Formula	Space group	Method	Principal index of refraction at λ = 589 nm with vibration direction 46° from c	Index of refraction at 589 nm along a principal axis tilted 32° from b	Principal index of refraction at λ = 589 nm with vibration direction 50° from c
C₈H₁₀BrNO	#2	r²SCAN+rVV10 shifted to the HSE06 gap	1.63	1.90	2.02